* a-InGaZnO4 at a low density of 5.53 g/cm³, O atom (neighbours Ga at 1.89 Å (which has 5 O), Zn at 1.94 Å (4 O), Zn at 1.95 Å (4 O); 2.92 Å from the defect) at interstitial H (charge -1; as H on metal; nearest metals Zn at 1.6 Å, Zn at 1.7 Å, In at 2.3 Å, Ga at 3.3 Å and Zn at 3.5 Å): HSE06 ΔSCF on r2SCAN geometries (remark: not checked against measurements; a learned potential made the glass; usually not the lowest form at this charge; without the cell's charged background, about 0.2 eV higher per unit of positive charge) ΔE_B(O 1s) with respect to the pristine-film O average -0.41 eV